{"compound": "InAg5Mg7", "space_group": "Imm2", "method": "DFT-r2SCAN", "resistivity times mean free path along worst axis [×10⁻¹⁶ Ω m²]": 24.3}
{"compound": "Sn3Ba2Sb6", "space_group": "Pnma", "method": "r2SCAN+rVV10", "shear modulus [GPa]": 21.8, "Young's modulus [GPa]": 53.8, "Poisson ratio": 0.23, "density [g/cm³]": 6.11, "hydrostatic bulk modulus [GPa]": 32.3, "universal anisotropy index": 0.40}
{"compound": "RaSeF6", "space_group": "R-3m", "method": "DFT-HSE06", "calculated band gap [eV]": 5.6}
{"compound": "Au2Rb5I", "space_group": "I4/mcm", "method": "DFT-r2SCAN", "states at Fermi level with spin-orbit coupling [per eV per atom]": 0.64}
{"compound": "CrTlI4", "space_group": "C2/c", "method": "r2SCAN+U+rVV10", "net moment [μB/atom]": 0.0}
{"compound": "La4InSn3", "space_group": "Pmm2", "method": "DFT-r2SCAN", "states at Fermi level with spin-orbit coupling [per eV per atom]": 0.62}
{"compound": "InNi4Ca2As3", "space_group": "P-4m2", "method": "DFT-r2SCAN", "states at the Fermi level [per eV per atom]": 0.61}
{"compound": "Ga4Ir4Ba3", "space_group": "I-43m", "method": "DFT-r2SCAN", "electrons per atom (filled shells, Ga 4p)": 2.4, "band centre from the Fermi level (filled shells, Ga 4p) [eV]": -2.67}
{"compound": "Mn2Cm3Sb3O14", "space_group": "R-3m", "method": "r2SCAN+U", "net moment [μB per formula unit]": 7, "magnetisation [T]": 0.29}
{"compound": "La2CuZnAs2O2", "space_group": "P-4m2", "method": "DFT-r2SCAN", "quadrupole coupling size (Cu) [MHz]": 6.85, "highest NQR line (Cu) [MHz]": 3.43, "field gradient Vzz (Zn) [×10²¹ V/m²]": 0.12, "field gradient's asymmetry (Zn)": 0.00, "quadrupole coupling size (Zn) [MHz]": 0.360, "highest NQR line (Zn) [MHz]": 0.108}
{"compound": "ZnLuPO", "space_group": "R-3m", "method": "DFT-HSE06", "calculated least direct gap [eV]": 1.82, "calculated band gap with spin-orbit coupling [eV]": 1.74}
{"compound": "LaAlO3", "space_group": "P-1", "method": "DFT-r2SCAN", "elastic constant (C44) [GPa]": 37.7, "elastic constant (C55) [GPa]": 36.6, "elastic constant (C66) [GPa]": 49.4, "elastic constant (C14) [GPa]": 1.0, "elastic constant (C15) [GPa]": 15.3, "elastic constant (C16) [GPa]": -17.3}
{"compound": "PdO2", "space_group": "Pnnm", "method": "DFT-r2SCAN", "elastic constant (C11) [GPa]": 252, "elastic constant (C12) [GPa]": 187, "elastic constant (C13) [GPa]": 146, "elastic constant (C22) [GPa]": 290, "elastic constant (C23) [GPa]": 141, "elastic constant (C33) [GPa]": 401}
{"compound": "Zn4FeSc", "space_group": "F-43m", "method": "DFT-r2SCAN", "site moments (Zn) [μB]": 0.00}
{"compound": "RuHf6N", "space_group": "P-1", "method": "DFT-r2SCAN", "states at the Fermi level per eV per atom of its element (Hf 5d)": 0.47, "states at the Fermi level per eV per atom of its element (Ru 4d)": 0.19, "states at the Fermi level per eV per atom of its element (N 2p)": 0.051}
{"compound": "Bi2AuMg6", "space_group": "P-62m", "method": "DFT-r2SCAN", "energy of formation [eV/atom]": -0.4}
{"compound": "Cs2LiAsI6", "space_group": "Fm-3m", "method": "r2SCAN+rVV10 shifted to the HSE06 gap", "refractive index at long wavelengths": 2.38, "electronic permittivity": 5.68, "refractive index at 589 nm": 2.73, "onset of direct absorption at 1 per μm [eV]": 2.49, "calculated onset above band gap [eV]": 0.36, "onset of direct absorption at 10 per μm [eV]": 2.62}
{"compound": "Rh2SrGeAs", "space_group": "I4mm", "method": "DFT-r2SCAN", "plasma frequency [eV]": 3.44, "rms Fermi velocity [×10⁵ m/s]": 4.15, "resistivity times mean free path [×10⁻¹⁶ Ω m²]": 18.3, "lowest plasma frequency [eV]": 3.25, "highest plasma frequency [eV]": 3.80, "resistivity times mean free path along best axis [×10⁻¹⁶ Ω m²]": 17.5}
{"compound": "GaCaTlO4", "space_group": "Cmcm", "method": "DFT-r2SCAN", "field gradient Vzz (Tl) [×10²¹ V/m²]": 32.8, "field gradient's asymmetry (Tl)": 0.77, "field gradient Vzz (Ca) [×10²¹ V/m²]": -0.81, "field gradient's asymmetry (Ca)": 0.29, "quadrupole coupling size (Ca) [MHz]": 0.795, "highest NQR line (Ca) [MHz]": 0.169}
{"compound": "TlPbDyCl6", "space_group": "P-31c", "method": "r2SCAN+rVV10", "distance to the next valence band [eV]": 0.00}
{"compound": "SnY2S4", "space_group": "Fd-3m", "method": "DFT-HSE06", "calculated least direct gap [eV]": 2.04, "calculated band gap with spin-orbit coupling [eV]": 1.94, "calculated least direct gap with spin-orbit coupling [eV]": 2.00}
{"compound": "Ca6N3IBr2", "space_group": "P-3m1", "method": "DFT-r2SCAN", "shear modulus [GPa]": 39.0, "Young's modulus [GPa]": 95.8, "Poisson ratio": 0.23, "density [g/cm³]": 3.72, "hydrostatic bulk modulus [GPa]": 58.6, "universal anisotropy index": 0.20}
{"compound": "C3H3CsN2O3S", "space_group": "P21/c", "method": "r2SCAN+rVV10", "electron density of states mass [m_e]": 4.9, "effective density of conduction states at 300 K [per cm³]": 2.7e+20, "distance to the next conduction band [eV]": 0.11, "hole density of states mass [m_e]": 25, "effective density of valence states at 300 K [per cm³]": 3.1e+21, "distance to the next valence band [eV]": 0.00}
{"compound": "Sc2Br3", "space_group": "C2/m", "method": "r2SCAN+SOC", "r2SCAN gap with the coupling [eV]": 0.67}
{"compound": "Mo6PdTe6", "space_group": "C2", "method": "DFT-HSE06", "calculated band gap [eV]": 0.0}
{"compound": "Ag2CdCl4", "space_group": "I-42m", "method": "r2SCAN+rVV10", "distance to the next valence band [eV]": 0.00}
{"compound": "PbTeF6", "space_group": "P21/c", "method": "r2SCAN shifted to the HSE06 gap", "refractive index at long wavelengths": 1.72, "electronic permittivity": 2.96, "refractive index at 589 nm": 1.75, "birefringence at long wavelengths": 0.066, "birefringence at 589 nm": 0.072, "Abbe number": 39}
{"compound": "C18H20Cd2N10O12", "space_group": "P-1", "method": "r2SCAN+rVV10 shifted to the HSE06 gap", "refractive index at long wavelengths": 1.73, "electronic permittivity": 2.98, "refractive index at 589 nm": 1.76, "birefringence at long wavelengths": 0.262, "birefringence at 589 nm": 0.289, "Abbe number": 30}
{"compound": "Sn3Pd2RhScLa2", "space_group": "Amm2", "method": "DFT-r2SCAN", "unscreened plasma energy of free electrons [eV]": 2.79, "least unscreened plasma energy over polarisations [eV]": 2.32, "lowest plasmon [eV]": 13.28, "sunlight absorbed by an opaque piece [%]": 48, "daylight through a 10 nm film [%]": 22, "width of hyperbolic range [eV]": 0.00}
{"compound": "PaSc2K2Se6", "space_group": "C2/m", "method": "r2SCAN+rVV10", "magnetisation [T]": 0.036}
{"compound": "TlCd3La4", "space_group": "R-3m", "method": "DFT-r2SCAN", "mean Bader charge (La) [e]": 1.18, "mean Bader charge (Cd) [e]": -1.10, "mean Bader charge (Tl) [e]": -1.43}
{"compound": "Sn2Al2Sr", "space_group": "I4/mmm", "method": "DFT-r2SCAN", "colour CIELAB (L*)": 81, "colour CIELAB (a*)": -3, "colour CIELAB (b*)": -4, "colour CIELAB (C*)": 5}